First-principles data

| Compound | Space group | System | Method | Remark | Valence band maximum below the vacuum level [eV] |
|---|---|---|---|---|---|
| Bi2Sb2S3Se3 | Pmc2_1 | 2D sheet, 1 layer | PBEsol | doubtful | 5.44 |
| Ga2Mg2S5 | P-3m1 | 2D sheet, 1 layer | r2SCAN+rVV10 | - | 5.74 |
| AuBiTe | - | (001) film, about 10 Å thick (on the ordered crystal's own axes), with In for the outermost Bi | r2SCAN | - | 4.95 |
| GaRhSe3 | - | 2D sheet | HSE06 | - | 6.09 |
| SrS2 | C2/c | (010) surface, 6.7 Å film | optB88-vdW | - | 3.87 |
| TiZr2Hf2Se10 | Cm | 2D sheet, 1 layer | optPBE-vdW | - | 5.63 |
| rubidium hafnium chloride (Rb2HfCl6) | - | thin film exposing the (10-11) face, about 12 Å thick ({111} on the underlying cubic axes), with Tl for the outermost Rb | r2SCAN | - | 7.81 |
| BiScSb2Se6 | Cm | 2D sheet, 1 layer | LDA | doubtful | 5.53 |
| calcium nitride (Ca3N2) | P-3m1 | (10-11) slab, 8.9 Å film | TASK | - | 1.87 |
| MnGeCl4 | C2/m | sheet, 1 layer | HSE06 | - | 7.39 |
| ordered Zr0.5Ti0.5O2(110) | I4_1md | 7.1 Å film | LDA | - | 7.75 |
| Ag2CaLi2As2(10-11) | R-3m | 11.2 Å film | r2SCAN | - | 3.63 |
| TlRbS(110) | C2/m | 8.4 Å film | r2SCAN | - | 3.65 |
| Mg4MnSTe4 | I-4 | (100) surface, 9.8 Å film | HISS | - | 6.00 |
| Al2GaIn3N6(100) | C2 | 9.9 Å film | r2SCAN | - | 5.34 |
| Al2BP2As(11-20) | P3m1 | 9.2 Å film | HSE06 | - | 5.57 |